Simulation summary

With PET-OMat-S (machine-learned potential), we obtain for La2Mn3AuSi4 in P-4m2 (+1% biaxial strain in the (001) plane) a strain energy of 1.888 meV atom⁻¹ and an average of the two in-plane principal stresses (tension taken as positive) of 1.662 GPa.
Calculations on KLiTe in P4/nmm (+1% biaxial strain in the (001) plane) with SevenNet-l3i5 (machine-learned potential) yield a strain energy of 0.595 meV atom⁻¹ and an average of the two in-plane principal stresses (tension taken as positive) of 0.311 GPa.
With Stillinger-Weber (force field), we obtain for a sheet of MoSSe (+2% biaxial strain in its plane) a strain energy of 9.016 meV atom⁻¹ and an average in-plane stress (tensile positive) of 2.300 N/m.
With DFT-LDA, we obtain for a sheet of SnS2 (+3% equibiaxial in-plane strain) a strain energy of 17.94 meV atom⁻¹ and an average in-plane stress (tensile positive) of 2.519 N/m.
With DFT-LDA, we obtain for Mo2S3Te in P-6m2 (+2% biaxial strain in the (0001) plane, other dimensions held) a strain energy of 12.48 meV atom⁻¹ and an average of the two in-plane principal stresses (tension taken as positive) of 5.141 GPa.
With PET-OMAD-S (machine-learned potential), we obtain for Zr4CN3 in Cmmm, No. 65 (ε_[001] = -1%, uniaxial) a strain energy of 1.296 meV atom⁻¹ and a uniaxial stress (tension positive) of -3.356 GPa.
Calculations on PtCu2Al3 in P4/mmm, No. 123 (shear strain of +3.38% between the [001] and [100] directions) with EAM (force field) yield a strain energy of 2.261 meV atom⁻¹ and a shearing stress of 1.442 GPa.
With DFT (PBEsol), we obtain for HfTiZr2O8 in I-42m, No. 121 (+0.75% (001) biaxial strain) a strain energy of 1.912 meV atom⁻¹ and an average of the two in-plane principal stresses (tension taken as positive) of 3.737 GPa.
Calculations on CoCuRh4O8 in F-43m, No. 216 (ε_[001] = -0.75%, uniaxial) with PET-OMat-S (machine-learned potential) yield a strain energy of 0.237 meV atom⁻¹ and a uniaxial stress (tension positive) of -0.834 GPa.
Calculations on bromellite (BeO) (ε_[0001] = -3%, uniaxial) with Tersoff (force field) yield a strain energy of 10.43 meV atom⁻¹ and a uniaxial stress (tension positive) of -15.13 GPa.
Calculations on K2TeO3 in P-3, No. 147 (biaxially strained by -4.5% in the (0001) plane, cell otherwise fixed) with PET-OMat-S+D3(BJ) (machine-learned potential) yield a strain energy of 22.61 meV atom⁻¹ and an average of the two in-plane principal stresses (tension taken as positive) of -4.439 GPa.
Calculations on Na3ClI2 in P-3m1, No. 164 (+1.5% (0001) biaxial strain) with SevenNet-0 (machine-learned potential) yield a strain energy of 1.168 meV atom⁻¹ and an average of the two in-plane principal stresses (tension taken as positive) of 0.407 GPa.